DFT results

reaction Ni(acac)2(g) + 23/2 O2(g) → Ni(s) + 10 CO2(g) + 7 H2O(g), acac: acetylacetonate by rev-vdW-DF2 (remark: this method missed its lab check, putting depositions too far uphill) -> ΔE_elec of reaction -47.10 eV, Gibbs reaction energy at 200 °C, all gases at 1 bar each -49.74 eV, Gibbs reaction energy at 300 °C, all gases at 1 bar each -50.32 eV, Gibbs reaction energy at 400 °C, all gases at 1 bar each -50.91 eV
reaction 2 Ni(EtCp)2(g) + 9/2 [AlH(CH3)2]2(g) → Ni2Al3(s) + 6 Al(CH3)3(g) + 4 cyclo[C(CHCH3)CHCHCHCH](g) + 13/2 H2(g) by rev-vdW-DF2 (remark: this method missed its lab check, putting depositions too far uphill) -> ΔE_elec of reaction 2.64 eV, Gibbs reaction energy at 200 °C, all gases at 1 bar each -5.02 eV, Gibbs reaction energy at 300 °C, all gases at 1 bar each -6.41 eV, Gibbs reaction energy at 400 °C, all gases at 1 bar each -7.81 eV
overall reaction 5 MoI4(g) + 3 SiHCl3(g) + 3 H2(g) ⟶ Mo5Si3(s) + 10 I2(g) + 9 HCl(g) by optB88-vdW//rev-vdW-DF2 (remark: this method missed its lab check, putting depositions too far uphill) -> ΔE_elec of reaction 10.40 eV, Gibbs reaction energy at 200 °C, all gases at 1 bar each 5.96 eV, Gibbs reaction energy at 300 °C, all gases at 1 bar each 5.08 eV, Gibbs reaction energy at 400 °C, all gases at 1 bar each 4.21 eV
reaction Co(Me-amd)2(g) → Co(s) + 2 C2H4(g) + 4 HCN(g) + 3 H2(g), Me-amd: N,N'-dimethylacetamidinate by rev-vdW-DF2 (remark: this method missed its lab check, putting depositions too far uphill) -> ΔE_elec of reaction 6.91 eV, Gibbs reaction energy at 200 °C, all gases at 1 bar each 0.45 eV, Gibbs reaction energy at 300 °C, all gases at 1 bar each -0.66 eV, Gibbs reaction energy at 400 °C, all gases at 1 bar each -1.78 eV
reaction Ru(Me-amd)2(CO)2(g) + 17/3 O3(g) → Ru(s) + 6 CO2(g) + 4 HCN(g) + 7 H2O(g), Me-amd: N,N'-dimethylacetamidinate by rev-vdW-DF2 (remark: this method missed its lab check, putting depositions too far uphill) -> ΔE_elec of reaction -37.07 eV, Gibbs reaction energy at 200 °C, all gases at 1 bar each -44.33 eV, Gibbs reaction energy at 300 °C, all gases at 1 bar each -45.79 eV, Gibbs reaction energy at 400 °C, all gases at 1 bar each -47.24 eV
reaction Ti(CH3CH(CH3)O)4(g) + 7/2 N2H4(g) → TiN(s) + 4 CH3C(CH3)O(g) + 6 NH3(g) by r2SCAN+rVV10//rev-vdW-DF2 (remark: this method missed its lab check, putting depositions too far uphill) -> ΔE_elec of reaction -2.40 eV, Gibbs reaction energy at 200 °C, all gases at 1 bar each -7.15 eV, Gibbs reaction energy at 300 °C, all gases at 1 bar each -8.03 eV, Gibbs reaction energy at 400 °C, all gases at 1 bar each -8.90 eV
reaction 2 WOCl4(g) + 3 SiH4(g) → W(s) + WO2Cl2(g) + 3 SiCl2(g) + 6 H2(g) by rev-vdW-DF2 (remark: this method missed its lab check, putting depositions too far uphill) -> ΔE_elec of reaction 1.28 eV, Gibbs reaction energy at 200 °C, all gases at 1 bar each -2.27 eV, Gibbs reaction energy at 300 °C, all gases at 1 bar each -2.94 eV, Gibbs reaction energy at 400 °C, all gases at 1 bar each -3.61 eV
reaction Ni(iPr-dad)2(g) + 15/2 AlI3(g) → NiAl(s) + 13/2 AlI(g) + 6 C2H2(g) + 4 HCN(g) + 16 HI(g), iPr-dad: 1,4-diisopropyl-1,4-diazabutadiene by r2SCAN+rVV10//rev-vdW-DF2 (remark: this method missed its lab check, putting depositions too far uphill) -> ΔE_elec of reaction 51.43 eV, Gibbs reaction energy at 200 °C, all gases at 1 bar each 30.96 eV, Gibbs reaction energy at 300 °C, all gases at 1 bar each 27.36 eV, Gibbs reaction energy at 400 °C, all gases at 1 bar each 23.74 eV
reaction 3 Pt(s) + AlH3(N(CH3)3)(g) → Pt3Al(s) + 1/2 N2(g) + 3 CH4(g) by rev-vdW-DF2 (remark: this method missed its lab check, putting depositions too far uphill) -> ΔE_elec of reaction -4.55 eV, Gibbs reaction energy at 200 °C, all gases at 1 bar each -6.16 eV, Gibbs reaction energy at 300 °C, all gases at 1 bar each -6.50 eV, Gibbs reaction energy at 400 °C, all gases at 1 bar each -6.83 eV
the reaction 22 HfSi(s) + Hf(CH3)2Cp2(g) → 11 HfSi2(s) + 12 HfC(s) + 8 H2(g) by r2SCAN+rVV10//rev-vdW-DF2 (remark: this method missed its lab check, putting depositions too far uphill) -> ΔE_elec of reaction -5.79 eV, Gibbs reaction energy at 200 °C, all gases at 1 bar each -11.48 eV, Gibbs reaction energy at 300 °C, all gases at 1 bar each -12.23 eV, Gibbs reaction energy at 400 °C, all gases at 1 bar each -13.04 eV
reaction Al(CH3CH(CH2)CH3)3(g) + Ru(dmbd)(CO)3(g) → RuAl(s) + dmbd(g) + 3 CH3C(CH2)CH3(g) + 3 CO(g) + 3/2 H2(g), dmbd: 2,3-dimethylbutadiene by optB88-vdW//rev-vdW-DF2 (remark: this method missed its lab check, putting depositions too far uphill) -> ΔE_elec of reaction 3.70 eV, Gibbs reaction energy at 200 °C, all gases at 1 bar each -1.47 eV, Gibbs reaction energy at 300 °C, all gases at 1 bar each -2.42 eV, Gibbs reaction energy at 400 °C, all gases at 1 bar each -3.36 eV
the reaction [CoCl2]2(g) + 8 SiHCl3(g) → Co2Si(s) + 7 SiCl4(g) + 4 H2(g) by rev-vdW-DF2 (remark: this method missed its lab check, putting depositions too far uphill) -> ΔE_elec of reaction -5.72 eV, Gibbs reaction energy at 200 °C, all gases at 1 bar each -5.85 eV, Gibbs reaction energy at 300 °C, all gases at 1 bar each -5.85 eV, Gibbs reaction energy at 400 °C, all gases at 1 bar each -5.84 eV
reaction MoO2Cl2(g) + 5/2 SiH4(g) → MoSi2(s) + 1/2 SiCl4(g) + 3 H2(g) + 2 H2O(g) by RPBE//rev-vdW-DF2 (remark: this method missed its lab check, putting depositions too far uphill) -> ΔE_elec of reaction -2.03 eV, Gibbs reaction energy at 200 °C, all gases at 1 bar each -2.66 eV, Gibbs reaction energy at 300 °C, all gases at 1 bar each -2.84 eV, Gibbs reaction energy at 400 °C, all gases at 1 bar each -3.03 eV
reaction 1/3 [CuCl]3(g) + 1/2 HCHO(g) → Cu(s) + 1/2 CO(g) + HCl(g) by optB88-vdW//rev-vdW-DF2 (remark: this method missed its lab check, putting depositions too far uphill) -> ΔE_elec of reaction 0.01 eV, Gibbs reaction energy at 200 °C, all gases at 1 bar each -0.43 eV, Gibbs reaction energy at 300 °C, all gases at 1 bar each -0.51 eV, Gibbs reaction energy at 400 °C, all gases at 1 bar each -0.59 eV
reaction HfI4(g) + 1/2 Si2Cl6(g) + 7/2 H2(g) → HfSi(s) + 3 HCl(g) + 4 HI(g) by rev-vdW-DF2 (remark: this method missed its lab check, putting depositions too far uphill) -> ΔE_elec of reaction 5.51 eV, Gibbs reaction energy at 200 °C, all gases at 1 bar each 4.01 eV, Gibbs reaction energy at 300 °C, all gases at 1 bar each 3.72 eV, Gibbs reaction energy at 400 °C, all gases at 1 bar each 3.43 eV
the reaction MoH2Cp2(g) + 2/3 H2(g) → Mo(s) + 10/3 CH3CCH(g) by optB88-vdW//rev-vdW-DF2 (remark: this method missed its lab check, putting depositions too far uphill) -> ΔE_elec of reaction 4.12 eV, Gibbs reaction energy at 200 °C, all gases at 1 bar each 2.30 eV, Gibbs reaction energy at 300 °C, all gases at 1 bar each 1.91 eV, Gibbs reaction energy at 400 °C, all gases at 1 bar each 1.53 eV
reaction Cu(dmap)2(g) + 3 AlH(CH3)2(g) → CuAl(s) + 2 Al(CH3)3(g) + 2 Hdmap(g) + 1/2 H2(g), Hdmap: 1-dimethylamino-2-propanol, dmap: 1-dimethylamino-2-propoxide by optB88-vdW//rev-vdW-DF2 (remark: this method missed its lab check, putting depositions too far uphill) -> ΔE_elec of reaction -2.96 eV, Gibbs reaction energy at 200 °C, all gases at 1 bar each -3.01 eV, Gibbs reaction energy at 300 °C, all gases at 1 bar each -3.07 eV, Gibbs reaction energy at 400 °C, all gases at 1 bar each -3.13 eV
reaction Rh(C2H4)2Cp(g) + 5/2 N2H4(g) → Rh(s) + 2 C2H4(g) + 5 HCN(g) + 5 H2(g) by rev-vdW-DF2 (remark: this method missed its lab check, putting depositions too far uphill) -> ΔE_elec of reaction 5.62 eV, Gibbs reaction energy at 200 °C, all gases at 1 bar each -1.73 eV, Gibbs reaction energy at 300 °C, all gases at 1 bar each -2.95 eV, Gibbs reaction energy at 400 °C, all gases at 1 bar each -4.18 eV
reaction ScCp3(g) + 63/5 Al(CH3)2Cl(g) → Al3Sc(s) + 33/10 AlCp(g) + 63/10 Al(CH3)Cl2(g) + 3/2 H2(g) + 87/5 CH3(g) by optB88-vdW//rev-vdW-DF2 (remark: this method missed its lab check, putting depositions too far uphill) -> ΔE_elec of reaction 36.95 eV, Gibbs reaction energy at 200 °C, all gases at 1 bar each 26.07 eV, Gibbs reaction energy at 300 °C, all gases at 1 bar each 24.20 eV, Gibbs reaction energy at 400 °C, all gases at 1 bar each 22.35 eV
the reaction 13/5 Ti5Si3(s) + SiHCl3(g) → 11/5 Ti5Si4(s) + 3/2 TiCl2(s) + 1/2 TiH2(s) by rev-vdW-DF2 (remark: not checked against measurements) -> ΔE_elec of reaction -3.47 eV, Gibbs reaction energy at 200 °C, all gases at 1 bar each -2.26 eV, Gibbs reaction energy at 300 °C, all gases at 1 bar each -2.03 eV, Gibbs reaction energy at 400 °C, all gases at 1 bar each -1.79 eV
conversion of TiF4(g) + 2 Si2Cl6(g) + 6 H2(g) into TiSi2(s) + 2 SiF2(g) + 12 HCl(g) by RPBE//rev-vdW-DF2 (remark: this method missed its lab check, putting depositions too far uphill) -> ΔE_elec of reaction 10.37 eV, Gibbs reaction energy at 200 °C, all gases at 1 bar each 6.49 eV, Gibbs reaction energy at 300 °C, all gases at 1 bar each 5.71 eV, Gibbs reaction energy at 400 °C, all gases at 1 bar each 4.94 eV
reaction TaH3Cp2(g) + 2 SiCl4(g) + 25/6 H2(g) → TaSi2(s) + 10/3 CH3CCH(g) + 8 HCl(g) by rev-vdW-DF2 (remark: this method missed its lab check, putting depositions too far uphill) -> ΔE_elec of reaction 9.75 eV, Gibbs reaction energy at 200 °C, all gases at 1 bar each 6.05 eV, Gibbs reaction energy at 300 °C, all gases at 1 bar each 5.27 eV, Gibbs reaction energy at 400 °C, all gases at 1 bar each 4.50 eV
reaction Ni(iPr-dad)2(g) + Si2H6(g) → NiSi2(s) + 2 iPr-dad(g) + 3 H2(g), iPr-dad: 1,4-diisopropyl-1,4-diazabutadiene by rev-vdW-DF2 (remark: this method missed its lab check, putting depositions too far uphill) -> ΔE_elec of reaction -0.71 eV, Gibbs reaction energy at 200 °C, all gases at 1 bar each -2.86 eV, Gibbs reaction energy at 300 °C, all gases at 1 bar each -3.26 eV, Gibbs reaction energy at 400 °C, all gases at 1 bar each -3.67 eV
reaction 28/5 CuAl(s) + [CuCl]4(g) → 16/15 Cu9Al4(s) + 2/3 [AlCl3]2(g) by r2SCAN+rVV10//rev-vdW-DF2 (remark: this method missed its lab check, putting depositions too far uphill) -> ΔE_elec of reaction -6.57 eV, Gibbs reaction energy at 200 °C, all gases at 1 bar each -6.12 eV, Gibbs reaction energy at 300 °C, all gases at 1 bar each -6.03 eV, Gibbs reaction energy at 400 °C, all gases at 1 bar each -5.95 eV
the reaction Ni(s) + H2O2(g) → NiO(s) + H2O(g) by RPBE//rev-vdW-DF2 (remark: not checked against measurements) -> ΔE_elec of reaction -2.17 eV, Gibbs reaction energy at 200 °C, all gases at 1 bar each -2.10 eV, Gibbs reaction energy at 300 °C, all gases at 1 bar each -2.08 eV, Gibbs reaction energy at 400 °C, all gases at 1 bar each -2.07 eV
reaction Cu(hfac)(cod)(g) → Cu(s) + 41/4 C(s) + CO2(g) + 7/4 CH4(g) + 6 HF(g), cod: 1,5-cyclooctadiene, hfac: hexafluoroacetylacetonate by optB88-vdW//rev-vdW-DF2 (remark: this method missed its lab check, putting depositions too far uphill) -> ΔE_elec of reaction -5.81 eV, Gibbs reaction energy at 200 °C, all gases at 1 bar each -11.36 eV, Gibbs reaction energy at 300 °C, all gases at 1 bar each -12.41 eV, Gibbs reaction energy at 400 °C, all gases at 1 bar each -13.46 eV
reaction 3 MoO2Br2(g) + (CH3)3CNH2(g) → MoN(s) + 2 MoOBr3(g) + 4 CO(g) + 11/2 H2(g) by r2SCAN+rVV10//rev-vdW-DF2 (remark: this method missed its lab check, putting depositions too far uphill) -> ΔE_elec of reaction 9.03 eV, Gibbs reaction energy at 200 °C, all gases at 1 bar each 2.73 eV, Gibbs reaction energy at 300 °C, all gases at 1 bar each 1.69 eV, Gibbs reaction energy at 400 °C, all gases at 1 bar each 0.64 eV
the reaction Pt(PF3)4(g) + 4 H2O2(g) → Pt(s) + 4 POF3(g) + 4 H2O(g) by optB88-vdW//rev-vdW-DF2 (remark: this method missed its lab check, putting depositions too far uphill) -> ΔE_elec of reaction -13.48 eV, Gibbs reaction energy at 200 °C, all gases at 1 bar each -15.40 eV, Gibbs reaction energy at 300 °C, all gases at 1 bar each -15.77 eV, Gibbs reaction energy at 400 °C, all gases at 1 bar each -16.12 eV
reaction 2 CoCp(CO)2(g) + 9 AlH3(N(CH3)3)(g) → Co2Al9(s) + 9 N(CH3)3(g) + 2 CH3CHCH2(g) + 2 C2H4(g) + 4 CO(g) + 17/2 H2(g) by rev-vdW-DF2 (remark: this method missed its lab check, putting depositions too far uphill) -> ΔE_elec of reaction -1.64 eV, Gibbs reaction energy at 200 °C, all gases at 1 bar each -10.60 eV, Gibbs reaction energy at 300 °C, all gases at 1 bar each -12.47 eV, Gibbs reaction energy at 400 °C, all gases at 1 bar each -14.33 eV
the reaction Ti(CH3)2Cp2(g) + 11 AlH3(N(CH3)3)(g) → Al3Ti(s) + AlCp(g) + 7 AlH2(CH3)(g) + 11 N(CH3)3(g) + 9/2 H2(g) by rev-vdW-DF2 (remark: this method missed its lab check, putting depositions too far uphill) -> ΔE_elec of reaction 4.96 eV, Gibbs reaction energy at 200 °C, all gases at 1 bar each -4.00 eV, Gibbs reaction energy at 300 °C, all gases at 1 bar each -5.79 eV, Gibbs reaction energy at 400 °C, all gases at 1 bar each -7.57 eV
reaction ZrCl4(g) + 2 SiH3CH3(g) → ZrSi2(s) + 2 CH4(g) + 4 HCl(g) by rev-vdW-DF2 (remark: this method missed its lab check, putting depositions too far uphill) -> ΔE_elec of reaction 2.58 eV, Gibbs reaction energy at 200 °C, all gases at 1 bar each 1.10 eV, Gibbs reaction energy at 300 °C, all gases at 1 bar each 0.78 eV, Gibbs reaction energy at 400 °C, all gases at 1 bar each 0.47 eV
reaction Ni(Me-amd)2(g) + 2 SiH2I2(g) → NiSi(s) + 2 CH3NC(CH3)NCH2(g) + SiI4(g) + 3 H2(g), Me-amd: N,N'-dimethylacetamidinate by rev-vdW-DF2 (remark: this method missed its lab check, putting depositions too far uphill) -> ΔE_elec of reaction 0.64 eV, Gibbs reaction energy at 200 °C, all gases at 1 bar each -1.43 eV, Gibbs reaction energy at 300 °C, all gases at 1 bar each -1.78 eV, Gibbs reaction energy at 400 °C, all gases at 1 bar each -2.14 eV